| compound | case | theory | remark | result |
|---|---|---|---|---|
| amorphous In-Ga oxide (In:Ga = 1:5) | O atom (bonded to 1 In and 2 Ga; 3.12 Å from the defect) at interstitial H (charge +1; as a hydroxyl; nearest metals Ga at 2.3 Å, Ga at 2.5 Å, In at 2.5 Å, Ga at 2.6 Å and Ga at 3.0 Å) | r²SCAN | such values missed their lab check; a learned potential made the glass | quadrupole coupling C_Q of ¹⁷O -5.08 MHz; field-gradient asymmetry η 0.67 |
| amorphous 2:3:1 indium-gallium-zinc oxide | O atom (bonded to 1 In, 1 Ga and 2 Zn; 2.79 Å from the defect) at interstitial H (charge -1; as H on metal; nearest metals Zn at 1.7 Å, Zn at 2.0 Å, In at 2.4 Å, In at 2.8 Å and Ga at 3.6 Å) | r²SCAN | such values missed their lab check; a learned potential made the glass; usually not the lowest form at this charge; includes a lasting rearrangement of the glass | quadrupole coupling C_Q of ¹⁷O -2.16 MHz; field-gradient asymmetry η 0.64 |
| amorphous 1:4:1 indium-gallium-zinc oxide | O atom (bonded to 3 In and 1 Ga at 1.91 to 2.41 Å), defect-free, quenched sample 4 | r²SCAN | such values missed their lab check; a learned potential made the glass | quadrupole coupling C_Q of ¹⁷O -2.11 MHz; field-gradient asymmetry η 0.33 |
| amorphous 10:1:1 indium-gallium-zinc oxide | O atom (bonded to 4 In at 2.07 to 2.34 Å), defect-free, quenched sample 7 | r²SCAN | such values missed their lab check; a learned potential made the glass | quadrupole coupling C_Q of ¹⁷O -2.81 MHz; field-gradient asymmetry η 0.73 |
| amorphous In-Zn mixed oxide with a molar In-to-Zn ratio of 2:1 | O atom (bonded to 3 In and 1 Zn; 2.97 Å from the defect) at an O vacancy (charge 0; the missing O was bonded to 3 In and 1 Zn; nearest metals In at 2.0 Å, In at 2.1 Å, In at 2.5 Å, Zn at 2.8 Å and In at 3.0 Å) | LAK on r2SCAN geometries | such values missed their lab check; a learned potential made the glass; it may ionize in a larger cell; the sign means little, as η is near 1 | quadrupole coupling C_Q of ¹⁷O 2.63 MHz |
| InGaZnO₄ in the amorphous state | O atom (bonded to 1 Ga and 2 Zn; to 1 In, 1 Ga and 2 Zn without the defect; 2.86 Å from the defect) at an O vacancy holding one H (charge -1; as H on metal; the missing O was bonded to 1 In, 1 Ga and 1 Zn; nearest metals Zn at 1.7 Å, In at 1.9 Å, Ga at 2.3 Å, Ga at 2.6 Å and Ga at 3.1 Å) | r²SCAN | such values missed their lab check; a learned potential made the glass; it may ionize in a larger cell; metals trap two of the electrons, and in HSE06 such forms are almost never as stable as charge +1; the sign means little, as η is near 1 | quadrupole coupling C_Q of ¹⁷O 4.31 MHz; field-gradient asymmetry η 0.97 |
| amorphous In-Ga mixed oxide with a molar In-to-Ga ratio of 1:1 | O atom (bonded to 2 In and 2 Ga at 1.92 to 2.17 Å), defect-free, quenched sample 6 | r²SCAN | such values missed their lab check; a learned potential made the glass; the sign means little, as η is near 1 | quadrupole coupling C_Q of ¹⁷O -1.88 MHz; field-gradient asymmetry η 0.91 |
| amorphous Ga-Zn mixed oxide with a molar Ga-to-Zn ratio of 2:1 | O atom (bonded to 3 Ga at 1.86 to 1.96 Å), defect-free, quenched sample 4 | HSE06 on r2SCAN geometries | such values missed their lab check; a learned potential made the glass | quadrupole coupling C_Q of ¹⁷O 5.31 MHz |
| amorphous In-Ga-Zn oxide (In:Ga:Zn = 4:1:1) | O atom (bonded to 2 In and 1 Ga; to 3 In and 1 Ga without the defect; 3.41 Å from the defect) at an O vacancy (charge +2; the missing O was bonded to 3 In and 2 Zn; nearest metals In at 2.3 Å, Zn at 2.5 Å, In at 2.5 Å, Zn at 2.5 Å and In at 2.6 Å) | HSE06 on r2SCAN geometries | such values missed their lab check; a learned potential made the glass; includes a lasting rearrangement of the glass | quadrupole coupling C_Q of ¹⁷O -3.27 MHz |
| amorphous In-Zn mixed oxide with a molar In-to-Zn ratio of 1:5 | O atom (bonded to 2 In and 2 Zn; 3.17 Å from the defect) at an O vacancy holding one H (charge +1; as H on metal; the missing O was bonded to 2 In and 2 Zn; nearest metals Zn at 2.0 Å, In at 2.2 Å, Zn at 2.3 Å, In at 2.4 Å and In at 2.8 Å) | HSE06 on r2SCAN geometries | such values missed their lab check; a learned potential made the glass | quadrupole coupling C_Q of ¹⁷O -2.65 MHz |
| amorphous 2:1:3 indium-gallium-zinc oxide | O atom (bonded to 1 In and 3 Zn; 3.95 Å from the defect) at an O vacancy holding two H (charge 0; as two H on metals; the missing O was bonded to 3 In and 1 Zn; nearest metals In at 2.0 Å, Zn at 2.3 Å, In at 2.5 Å, In at 2.5 Å and Zn at 2.6 Å) | r²SCAN | such values missed their lab check; a learned potential made the glass | quadrupole coupling C_Q of ¹⁷O -2.84 MHz; field-gradient asymmetry η 0.35 |
| amorphous 1:1:2 indium-gallium-zinc oxide | O atom (bonded to 2 In and 2 Zn; 3.87 Å from the defect) at interstitial H (charge +1; as a hydroxyl; nearest metals Zn at 2.4 Å, Zn at 2.6 Å, Zn at 2.8 Å, Ga at 2.9 Å and In at 3.0 Å) | LAK on r2SCAN geometries | such values missed their lab check; a learned potential made the glass; includes a lasting rearrangement of the glass | quadrupole coupling C_Q of ¹⁷O -1.75 MHz |